Calculations on the reaction SiH3N(CH3)2* → N(CH3)2* + SiH3* on Ru/Si-terminated CsCl-type RuSi(110) precovered with 4.1 N(CH3)2 per nm² (0.97 nm² cell) with rev-vdW-DF2 (remark: this method missed its lab check on clean surfaces' barriers; the saddle has no imaginary mode on a rigid slab; the surface itself rearranges; the layer rearranges into a higher form than its reference, and a lower one may exist; further bonds break past the saddle) yield a transition-state energy referenced to the vapor-phase reactant of 0.86 eV and a transition-state energy relative to that on the clean surface, both referenced to the gas phase of 1.86 eV.

Calculations on Br/graphene (single atom, free-standing sheet, C₆-ring vacancy with its 6 edge atoms replaced by N) with rev-vdW-DF2 on r²SCAN+rVV10 geometries (remark: barely checked against measurements) yield an energy relative to an adatom on the pristine sheet, at its deepest site of 0.25 eV.

Calculations on the aqueous cleavage of the Ga-N bond of GaF2(H2O)-NHGa(OH)2(H2O) (a cluster model of GaN) by H3PO4 (3 further explicit waters, etchant at 1 mol/L, a path on which the metal first binds the new group) with r²SCAN-D4/SMD//B3LYP-D4 (remark: this method missed its lab check; includes the metal's uptake of water; the metal may hold too few waters; forms with a further bridge, which can be much lower, were left out) yield a ΔG of the reactant complex vs. separated reactants (25 °C) of -45.3 kJ/mol, a first transition-state free energy referenced to the reactants at infinite separation (gallium–oxygen bond formation, 25 °C) of -23.1 kJ/mol, a Gibbs free energy of the intermediate (bond intact, new non-water ligand on the metal) relative to the separated reactants at 25 °C of -58.9 kJ/mol, a Gibbs free energy ΔG at 25 °C of the second transition state, involving cleavage of the Ga–N bond and 2 hydrogen transfers, referenced to infinitely separated reactants of 6.8 kJ/mol and a relative free energy of the product complex (PC) at 25 °C, with the sum of the isolated reactants set to zero of -86.7 kJ/mol.

With PBEsol ΔSCF on HSE06 geometries, we obtain for a Ga atom (bonded to 3 O at 1.86 to 1.92 Å and 1 N at 1.87 Å; bonded to the added N; 0.6 Å into the amorphous InGaZn4O7 from the interface) at an O vacancy with added N (charge -1; 0.9 Å into the amorphous InGaZn4O7 from the interface) in a stack of amorphous HfO$_2$ film on amorphous InGaZn$_4$O$_7$ (remark: atoms' shifts narrowly missed their lab check; one small model of the interface) a Ga 2p BE shift vs. the same atom without the defect of -0.42 eV, an initial-state contribution to the Ga 2p core-level shift relative to the same atom without the defect of -0.22 eV and a final-state (screening) contribution to the Ga 2p binding energy shift relative to the same atom in the defect-free structure of -0.20 eV.

With LAK on r²SCAN geometries, we obtain for an O atom (bonded to 2 In and 2 Zn; 3.00 Å from the defect) at interstitial H (charge -1; as a hydroxyl; nearest metals Zn at 2.2 Å, In at 2.4 Å, Zn at 2.4 Å, Zn at 2.7 Å and Zn at 3.0 Å) in amorphous multicomponent oxide with In, Ga and Zn cations in a mole ratio of 1:1:2 (remark: such values missed their lab check; a learned potential made the glass; it may ionize in a larger cell; metals trap two of the electrons, and in HSE06 such forms are almost never as stable as charge +1) a ¹⁷O NMR quadrupolar coupling parameter C_Q of 2.72 MHz.

With r²SCAN on HSE06 geometries, we obtain for Au on Si's site next to interstitial Fe in diamond cubic Si in Fd-3m (charge +1, spin 1, about Cs symmetry, nucleus: Si with 3 Si at 2.34 to 2.35 Å, 1 Au at 2.48 Å and 1 Fe at 2.85 Å, 2.85 Å from the atom with the most spin) (remark: may be spin-contaminated; the isotropic part lacks core polarization) a Fermi-contact hyperfine coupling a for silicon-29 of 27.0 MHz and an anisotropic part b of the silicon-29 hyperfine interaction (where A∥ = a + 2b) of 11.7 MHz.

With DFT (r2SCAN), we obtain for a regular O atom near the interface of amorphous SiO2 on rutile SnO2(101) (3.7 Å into the amorphous SiO2 from interface 1, total charge +1, reaction: O-H → H on another O, sought towards the channel's middle) (remark: one path at one site in one model; a higher saddle may be missing; the reactants have a lower arrangement; not checked against measurements) a forward activation energy of 0.56 eV.

With hybrid DFT (HSE06), we obtain for substitutional Cu on the Y site in cubic yttrium oxide in Ia$\bar{3}$, no. 206 (Y site with O coordination number 6 and average bond distance 2.28 Å, supercell moment 2 μB for charge 0, 1 μB for charge -1, metastable atomic arrangement for charge -1) a (0/−) thermodynamic transition level above the valence band edge of 1.55 eV and a (0/−) thermodynamic transition level below the conduction band edge of 4.10 eV.

With rev-vdW-DF2, we obtain for an adlayer of EtCp on Al-terminated NiAl(100) (lateral cell area: 1.0 nm²) an eΦ at an adsorbate coverage of 1.0 per nm² of 3.69 eV, an average QTAIM (Bader) charge per adsorbate at 1.0 nm⁻² of -2.08 e, an eΦ at an adsorbate coverage of 2.0 per nm² of 3.38 eV, an average QTAIM (Bader) charge per adsorbate at 2.0 nm⁻² of -2.07 e, an eΦ at an adsorbate coverage of 3.0 per nm² of 3.56 eV and an average QTAIM (Bader) charge per adsorbate at 3.0 nm⁻² of -2.04 e.

Calculations on Ru(acac)2(CO)2 adsorbed on Ru(10-15) precovered with 8.9 H per nm² (1.69 nm² cell, acac: acetylacetonate) with rev-vdW-DF2 yield a net QTAIM charge on the adsorbate of -0.64 e, a change in work function due to adsorption of -1.50 eV and a highest harmonic vibrational frequency of the adsorbate of 3114 cm⁻¹.

With LAK on r²SCAN geometries, we obtain for a Ga atom (neighbours O at 1.81, 1.82, 1.86 and 1.88 Å; nearest metal Ga at 2.76 Å; 7.75 Å from the defect) at an O vacancy holding one H (charge 0; as H on metal; the missing O was bonded to 2 Ga and 1 Zn; nearest metals Ga at 1.8 Å, Ga at 1.8 Å, Zn at 2.2 Å, Ga at 3.0 Å and Zn at 3.1 Å) in Ga-Zn-O in the amorphous phase (Ga:Zn at. ratio 2:1) (remark: not checked against measurements; a learned potential made the glass; the isotropic part lacks core polarization; this form is never the stable one in HSE06) a ⁶⁹Ga isotropic HFC constant of 29.8 MHz, a smallest-magnitude principal component of the ⁶⁹Ga HFC tensor of 28.4 MHz, a principal ⁶⁹Ga HFCC (middle in magnitude) of 28.8 MHz and a ⁶⁹Ga hyperfine principal value (largest in magnitude) of 32.3 MHz.

With a mean-field microkinetic model on r²SCAN+rVV10//rev-vdW-DF2 (worse than guessing on published processes), we obtain for thermal ALD of CuAl on Al/Cu-terminated η2-CuAl(001) (axes b < c < a) from Cu(hfac)(vtms), then AlH(CH3)2 (doses: 10 Pa for 2 s then 100 Pa for 10 s, with 5 s purges, hfac: hexafluoroacetylacetonate, vtms: vinyltrimethylsilane, SiC5H12) (remark: this model missed its lab check; the precursor already loosens a ligand as it lands; the model has no sink for the precursor's carbon, so any that stays limits growth; some by-products' volatility is assumed; saturation is unsure, as dense layers rebuild the surface; the cycles deposit an excess of the co-reactant's metal, with solid Al2O3 favoured; the co-reactant alone keeps depositing its own metal; not yet steady) a net Al atom uptake per ALD cycle at 200 °C of 110 atoms/nm² and a net Cu atom uptake per ALD cycle at 200 °C of 0.00 atoms/nm².

With PBE0-D3(BJ)//ωB97X-D3(BJ), we obtain for the gas-phase protolysis TaHI4 + H2 → TaH2I3 + HI (remark: the same calculation in ωB97M-V missed its lab check on transition metals' reaction enthalpies) a heat of reaction ΔH at 298 K of 124.9 kJ/mol.

Calculations on substitutional Sb on the S site in triclinic Ge4 S3 Se1 in P$\bar{1}$, no. 2 (ordered compound, not a random alloy, Wyckoff site 2i, 3 × Ge at d$_{avg}$ = 2.44 Å) with DD-RSH-CAM (remark: a charge may not be stable; a further charge may be stable; this method missed its lab check) yield a max. stable charge state q of 1 e.

Calculations on the breaking of the germanium-germanium bond in Ge(OH)F$_2$-GeH$_3$ (a molecular model of germanium) by the OH⁻ ion in water (associative pathway, 3 additional explicit waters, etchant concentration 1 mol/L) with LC-ωPBE-D3(BJ)/SMD//B3LYP-D4 (remark: this method missed its lab check) yield a ΔG of the reactant complex vs. separated reactants (25 °C) of -0.4 kJ/mol, a G(TS1) − ΣG(isolated reactants) at 25 °C (Ge–O bond formation and 2 H transfers) of 27.7 kJ/mol, a relative free energy ΔG of the adduct IM1 at 25 °C (separated reactants taken as zero) of -41.3 kJ/mol, a ΔG$_{TS2}$ (Ge-Ge breaking, T = 25 °C, relative to the free reactants) of 97.8 kJ/mol, a second-intermediate free energy referenced to the free reactants (bond broken, entering group bonded to the centre, 25 °C) of 88.4 kJ/mol and a ΔG‡ for H transfer via TS3 measured from the separated reactants at 25 °C of 89.7 kJ/mol.

Calculations on migration of the B interstitial in zinc-blende aluminum arsenide in F$\bar{4}$3m, no. 216 (path: the lowest for long-range travel, charge -1) with hybrid DFT (HSE06) (remark: not checked against measurements) yield a migration energy of 0.40 eV.

With r²SCAN+rVV10, we obtain for polar orthorhombic (Pca21) Hf0.5Zr0.5O2 with Zn on 3.12% of the cation sites and W on 3.12% of the cation sites (stress-free, one quasi-random Hf15Zr15ZnWO64 cell) an effective CN of W of 6.3, a mean interatomic distance from W to its bonded neighbors of 1.970 angstrom, an effective CN of O of 3.3 and a mean interatomic distance from O to its bonded neighbors of 2.125 angstrom.

Calculations on a defect pair of substitutional P on the N site and substitutional B on the Ga site in wurtzite gallium nitride (charge 0, Cs symmetry, local vibrational mode: the highest of 7) with DFT (r2SCAN) yield a Δω$_{harm}$ (¹¹B→¹⁰B at defect B) of 28.5 cm⁻¹.

Calculations on an unsupported (110) slab of rutile GeO$_2$ (space group P42/mnm) containing 6 cation layers (2×1, bare film, 2 substitutional N on O sites and 1 O vacancy in each 36 Å² cell, dopants in the surface-most cation layer) with PBEsol on r²SCAN+rVV10 geometries (remark: not checked against measurements) yield a nitrogen doping energy ΔE for film + NH$_3$ → doped film + H$_2$O of 1.431 eV per N and a doping-induced shift of the dopant-side vacuum level relative to the far-side vacuum level of -0.28 eV.

With r²SCAN-D4//ωB97X-D3(BJ), we obtain for the gas-phase oxidative addition Rh(Me-amd)(CO) + GeH4 → RhH(Me-amd)(GeH3)(CO) (Me-amd: N,N'-dimethylacetamidinate) (remark: the same calculation in ωB97M-V missed its lab check on transition metals' reaction enthalpies) a heat of reaction ΔH at 298 K of -172.3 kJ/mol.

Calculations on gaseous NbS (name: niobium monosulfide) with G0W0@ωB97X-D3(BJ)//ωB97X-D3(BJ) (remark: not checked against measurements) yield an ionization energy of occupied level 1, counted from the highest, degenerate levels grouped of 7.4 eV, an ionization energy of occupied level 2, counted from the highest, degenerate levels grouped of 7.5 eV, an ionization energy of occupied level 3, counted from the highest, degenerate levels grouped of 9.5 eV, an ionization energy of occupied level 4, counted from the highest, degenerate levels grouped of 10.0 eV, an ionization energy of occupied level 5, counted from the highest, degenerate levels grouped of 10.3 eV and an ionization energy of occupied level 6, counted from the highest, degenerate levels grouped of 19.3 eV.

Calculations on near-interface O vacancy in Al$_2$O$_3$/Si(001) (2.8 Å into the amorphous Al2O3 from interface 1, the upper (001) face of Si against Al2O3, total charge +1, reaction: H in the O vacancy → the vacancy + H on a nearby anion) with HISS + transition-state theory with a kT/h prefactor (remark: one path at one site in one model; not checked against measurements) yield a log10 of the ZPE-corrected forward rate constant in s⁻¹ at 125 °C of -30.8, a log10 of the ZPE-corrected forward rate constant in s⁻¹ at 400 °C of -12.7, a log10(k$_{reverse}$ [s⁻¹]) at 125 °C, incl. ZPE of 4.0 and a log10(k$_{reverse}$ [s⁻¹]) at 400 °C, incl. ZPE of 7.9.

With RPBE on rescaled r²SCAN geometries, we obtain for I trapped at a vacancy of Si in TiSi in Pnma (remark: not checked against measurements; the lowest interstitial has a host atom off its site, which may take a high barrier to reach; in the undisturbed crystal it would dissolve less, bind to vacancies much more strongly and perhaps move faster; the small cell strains the interstitial, raising its energy) a log₁₀ c$_v$ for 50% I trapping at 100 °C (c$_v$ in vacancies per host atom) of -81.2, a log₁₀ c$_v$ for 50% I trapping at 400 °C (c$_v$ in vacancies per host atom) of -44.9 and a log₁₀ c$_v$ for 50% I trapping at 800 °C (c$_v$ in vacancies per host atom) of -28.1.

With PBEsol on r²SCAN geometries, we obtain for Pt on Zr's site at the I2 stacking fault on (0001) in Zr in P63/mmc (remark: not checked against measurements) a segregation energy at the site closest to the fault plane (negative = bound) of 0.022 eV and a minimum segregation energy among sites near the fault, negative if attractive of -0.176 eV.